[r2SCAN meta-GGA] CrFe5Ni6 (C2/m, no. 12): bulk resistivity times mean free path along the axis where the product is largest = 15.3 ×10⁻¹⁶ Ω m², current spin polarization = 54 %
[r2SCAN meta-GGA] TiNi (P31m, no. 157): first-neighbor distance r(Ti–Ni) = 2.43 Å
[r2SCAN meta-GGA] Ba3Zn9In2 (Immm): optical reflectivity R at 450 nm = 65 %, optical reflectivity R at 550 nm = 65 %, optical reflectivity R at 633 nm = 62 %, optical reflectivity R at 650 nm = 61 %
[r2SCAN meta-GGA] FeSb2 (I4/mcm, no. 140): interband imaginary permittivity ε″ at 3 eV = 26, interband imaginary permittivity ε″ at 5 eV = 9.8
[r2SCAN meta-GGA] Sc6GeP2Se3 (C2/m, no. 12): C46 = -7.2 GPa
[r2SCAN meta-GGA] CeMg2Rh3 (P-3m1, no. 164): mean atomic volume = 16.8 A^3/atom
[r2SCAN meta-GGA] Ni2Rh7Ir2 (P-1, no. 2): on-site magnetic moment m_Ni = 0.69 μ_B, on-site magnetic moment m_Ir = 0.09 μ_B
[r2SCAN meta-GGA] YMg5Sn6 (C2/m, no. 12): density of states at the Fermi level = 0.38 per eV per atom
[r2SCAN meta-GGA] BaSr3Ag4 (Pm, no. 6): C11 = 40.7 GPa, C12 = 22.5 GPa, C13 = 17.9 GPa, C22 = 48.5 GPa, C23 = 23.8 GPa, C33 = 42.0 GPa
[GW (G0W0 from r²SCAN)] SrZrO3 (Imma, no. 74): calculated minimum vertical gap between the valence and conduction bands = 5.90 eV, QP weight at the VBM = 0.77, quasiparticle weight at the conduction band minimum = 0.82, calculated band gap with SOC = 5.72 eV, calculated E_g^dir (with SOC) = 5.89 eV
[r²SCAN+U shifted to the HSE06 gap] RbCaCeBr6 (P-31c, no. 163): E_onset (direct absorption, α = 1/μm) = 6.27 eV, calculated onset–gap separation (E_onset − E_gap) = 1.45 eV, E_onset (direct absorption, α = 10/μm) = 7.24 eV, coefficient of direct absorption for 589 nm light = 0.00 per μm, ideal solar cell efficiency η (thickness L = 0.5 μm, direct absorption) = 0.0 %
[r2SCAN meta-GGA] BaCrRuP2 (I-4m2): number of electrons in occupied 5p states per Ba atom = 6.0, barycentre of the filled part of the Ba 5p band referenced to the Fermi energy = -13.96 eV, number of electrons in occupied 3d states per Cr atom = 5.2, barycentre of the filled part of the Cr 3d band referenced to the Fermi energy = -2.30 eV, number of electrons in occupied 4d states per Ru atom = 7.5, barycentre of the filled part of the Ru 4d band referenced to the Fermi energy = -2.92 eV
[r2SCAN meta-GGA] PbAs2O6 (P-31m, no. 162): modulus of rigidity (G) = 61.9 GPa, modulus of elasticity = 160 GPa, ν = 0.29, theoretical density = 6.57 g cm⁻³, bulk modulus = 122 GPa, universal elastic anisotropy index = 1.2 [measured: density = 6.42 g/cm³ (288 K)]
[r2SCAN meta-GGA] Cs2CuF8 (C2/m, no. 12): zz component of the Cs electric-field-gradient tensor in its principal axis system = 6.15 ×10²¹ V/m², (V_xx − V_yy)/V_zz at the Cs site = 0.45, abs(C_Q) for Cs = 0.510 MHz, position of the highest-frequency peak in the cesium NQR spectrum = 0.107 MHz, zz component of the Cu electric-field-gradient tensor in its principal axis system = -14.9 ×10²¹ V/m², (V_xx − V_yy)/V_zz at the Cu site = 0.01
[r²SCAN+U] MnSnTeO6 (P321, no. 150): average Bader volume per Mn atom = 10.2 Å^3, average Bader volume per Sn atom = 10.1 Å^3, average Bader volume per Te atom = 8.4 Å^3, average Bader volume per O atom = 13.2 Å^3
[r²SCAN+rVV10] HfTe4Br6 (P-1, no. 2): average Hf Bader charge = 2.32 e, average Te Bader charge = 0.33 e, average Br Bader charge = -0.61 e
[r2SCAN meta-GGA] Tl2CrHf2S6 (C2/m, no. 12): conduction-band density-of-states effective mass = 1.9 m_0, effective density of states for electrons at T = 300 K = 6.4e+19 cm⁻³, E(next same-spin CB) − E(lowest CB) = 0.12 eV, m_h = 1.9 m_0, hole density-of-states effective mass = 3.4 m_0, effective density of states in the valence band at 300 K = 1.6e+20 cm⁻³
[r2SCAN meta-GGA] Mg6NiBi2 (P-62m, no. 189): average Bader volume per Mg atom = 8.1 Å^3, average Bader volume per Ni atom = 50.6 Å^3, average Bader volume per Bi atom = 51.4 Å^3
[r2SCAN meta-GGA] Zr4IrAu (F-43m, no. 216): average Bader volume per Zr atom = 17.3 Å^3, average Bader volume per Ir atom = 28.7 Å^3, average Bader volume per Au atom = 27.7 Å^3
[r2SCAN meta-GGA] ZrNbGe (I4/mmm, no. 139): number of electrons in occupied 4d states per Zr atom = 3.1, barycentre of the filled part of the Zr 4d band referenced to the Fermi energy = -1.85 eV, number of electrons in occupied 4d states per Nb atom = 4.3, barycentre of the filled part of the Nb 4d band referenced to the Fermi energy = -2.08 eV, number of electrons in occupied 4s states per Ge atom = 1.3, barycentre of the filled part of the Ge 4s band referenced to the Fermi energy = -9.05 eV
[r2SCAN meta-GGA] Mn2FeAlC (P4/mmm, no. 123): zz component of the Mn electric-field-gradient tensor in its principal axis system = -9.70 ×10²¹ V/m², (V_xx − V_yy)/V_zz at the Mn site = 0.06, abs(C_Q) for Mn = 77.4 MHz, position of the highest-frequency peak in the manganese NQR spectrum = 23.2 MHz, zz component of the Fe electric-field-gradient tensor in its principal axis system = -7.61 ×10²¹ V/m², (V_xx − V_yy)/V_zz at the Fe site = 0.13
[r²SCAN shifted to the HSE06 gap] Rb2NpO4(O2) (Immm, no. 71): long-wavelength index of refraction = 1.75, high-frequency dielectric constant = 3.08, optical constant n at 589 nm = 1.80, Δn(λ → ∞) = 0.226, double refraction for 589 nm light = 0.228, E_onset (direct absorption, α = 1/μm) = 2.62 eV
[r2SCAN meta-GGA] Ba3Mo2O6N2 (R-3m, no. 166): hydrostatic pressure coefficient of the energy gap = 4.0 meV/GPa, calculated ∂E_g/∂(ln V) = -0.29 eV, calculated direct band gap deformation potential ∂E_g,dir/∂ln V = 0.13 eV, bulk modulus = 72.9 GPa
[r2SCAN meta-GGA] CeMo2Si2C (P4/mmm, no. 123): volume-normalized absorption cross section of a small nanosphere in water (400–700 nm) = 13 μm²/μm³, volume-normalized absorption cross section of a small nanosphere in water (700–1350 nm) = 4.8 μm²/μm³
[HSE06 hybrid DFT] C2H3BF4LiN (P21/c, no. 14): calculated bandgap = 8.87 eV
[r2SCAN meta-GGA] Y3RhAl3Sn2 (P-62m, no. 189): plasma frequency ω_p = 2.94 eV, square root of the mean-square Fermi velocity = 5.25 ×10⁵ m/s, electrical resistivity times electron MFP = 30.7 ×10⁻¹⁶ Ω m², lowest plasma frequency ω_p = 2.86 eV, ħω_p (max) = 3.09 eV, ρ_0λ along the best axis = 25.2 ×10⁻¹⁶ Ω m²
[r2SCAN meta-GGA] Ir2Al5 (P63/mmc): Fermi-level density of states g(E_F) in the presence of SOC = 0.09 per eV per atom, cohesive energy E_c including the spin-orbit interaction = 5.19 eV/atom
[r²SCAN+U] Sr3CeFe2O9 (P-3m1, no. 164): first-neighbor distance r(Fe–O) = 1.90 Å, first-neighbor distance r(Ce–O) = 2.18 Å, first-neighbor distance r(Sr–O) = 2.65 Å
[r²SCAN+U] NiRhF4 (P-1, no. 2): first-neighbor distance r(Ni–F) = 1.92 Å, first-neighbor distance r(Rh–F) = 1.94 Å
[r2SCAN meta-GGA] VPt6Sn (P4/mmm, no. 123) (remark: metallic, and in good metals electrons carry most of the heat): B/G ratio = 3.03, longitudinal wave velocity = 4.34 km s⁻¹, shear wave velocity = 2.08 km s⁻¹, average speed of sound = 2.34 km s⁻¹, T_Debye = 279 K, glass limit of κ_lat = 0.76 W/(m K)
[r2SCAN meta-GGA] SrPtAgAl5 (Imm2, no. 44): average Sr Bader charge = 1.37 e, average Pt Bader charge = -4.18 e, average Ag Bader charge = -2.59 e, average Al Bader charge = 1.08 e
[r2SCAN meta-GGA] Mn2FeIr9 (P4/mmm, no. 123): first-neighbor distance r(Fe–Ir) = 2.69 Å, nearest-neighbour Ir–Ir distance = 2.69 Å, first-neighbor distance r(Mn–Ir) = 2.70 Å